Calculated properties

| compound | symmetry | method | volume per atom [Å³/atom] |
|---|---|---|---|
| tetragonal YBiV2O8 | I-4m2 | MS1 | 14.0 |